Computed values

| Crystal | Space group | Case | Method | Remark | Result |
|---|---|---|---|---|---|
| YSbS3 | P2_1/m | Zr on the Y site | HSE06 hybrid DFT | - | E(0/+1) - E_VBM 1.36 eV; donor ionization energy (0/+1) 0.02 eV |
| MgZrN2 | I4_1/amd | interstitial Mg | HSE06 hybrid DFT | further charges may be stable | E(+1/+2) - E_VBM 1.60 eV; E_CBM - E(+1/+2) 0.00 eV; E(0/+1) - E_VBM 1.60 eV; donor ionization energy (0/+1) 0.00 eV |
| Li2(OH)I | Pnma | interstitial I | HSE06 hybrid DFT | - | E(0/+1) - E_VBM 1.73 eV; donor ionization energy (0/+1) 3.72 eV; acceptor ionization energy (−1/0) 1.96 eV; E_CBM - E(−1/0) 3.49 eV |
| In2AsP | P-4m2 | P-on-In antisite | DD-RSH-CAM | further charges may be stable | E(+1/+2) - E_VBM 0.79 eV; E_CBM - E(+1/+2) 0.13 eV |
| AgAsTeO6 | P-31c | As vacancy | DD-RSH-CAM | further charges may be stable | acceptor ionization energy (−1/0) 2.05 eV; E_CBM - E(−1/0) 1.77 eV; E(−2/−1) - E_VBM 2.58 eV; E_CBM - E(−2/−1) 1.24 eV; E(−3/−2) - E_VBM 3.56 eV; E_CBM - E(−3/−2) 0.25 eV |
| La3CuGeS7 | P6_3 | Sb on the Ge site | r2SCAN with HSE06 band edges | - | E(0/+1) - E_VBM 1.59 eV; donor ionization energy (0/+1) 1.12 eV; acceptor ionization energy (−1/0) 1.75 eV; E_CBM - E(−1/0) 0.96 eV |
| SrSeO3 | P2_1/c | interstitial O | HSE06 hybrid DFT | further charges may be stable | E(−2/0) - E_VBM 3.56 eV; E_CBM - E(−2/0) 2.33 eV |
| Ca3(BO3)2 | R-3c | Ca vacancy | HSE06 hybrid DFT | - | E(−2/0) - E_VBM 1.16 eV; E_CBM - E(−2/0) 5.60 eV |
| CsSeCN | Pnma | H interstitial | r2SCAN+rVV10 with HSE06 band edges | - | E(0/+1) - E_VBM 1.97 eV; donor ionization energy (0/+1) 2.96 eV; acceptor ionization energy (−1/0) 2.26 eV; E_CBM - E(−1/0) 2.67 eV |
| MgCrO4 | Cmcm | interstitial O | HSE06 hybrid DFT | - | E(+1/+2) - E_VBM 0.08 eV; E_CBM - E(+1/+2) 3.71 eV; E(0/+1) - E_VBM 1.17 eV; donor ionization energy (0/+1) 2.61 eV |
| ZnInGaO4 | R3m | Hf on the Zn site | r2SCAN with HSE06 band edges | further charges may be stable | E(+1/+2) - E_VBM 2.90 eV; E_CBM - E(+1/+2) 0.11 eV; donor ionization energy (0/+1) 0.03 eV |
| In3GaN4 | Cm | Mg on the In site, 2a site at (0, 0, 0) | HSE06 hybrid DFT | - | acceptor ionization energy (−1/0) 0.06 eV; E_CBM - E(−1/0) 0.96 eV |